Computed values

formula  symmetry  system  method  remark  volume per atom [A^3/atom]
BaRh2Sn  R-3m, No. 166  +1.5% uniaxial deformation along [0001]  PET-OMAD-S (machine-learned potential)  -  24.4
CsRb2MgBr5  Immm, No. 71  biaxially strained by +0.75% in the (100) plane  mBEEF  -  38.6
GaAl3BAs5  R3m, No. 160  -  SevenNet-l3i5 (machine-learned potential)  -  21.7
Rb2K3NaO2Te  Pmm2, No. 25  -  r²SCAN  -  33.0
KTlS  P3m1, No. 156  -  GGA-PBEsol  -  30.9
Zr5Ru  Cmmm, No. 65  -  PET-OMat-S (machine-learned potential)  -  21.3
Ni2CuIn  Pmmm, No. 47  -  GGA-PBEsol  -  12.8
KLiBe2As2  P-3m1  -  PET-OMAD-S+D3(BJ) (machine-learned potential)  doubtful: it relaxed to a cell whose proportions differ from the given one's by over 8%  16.4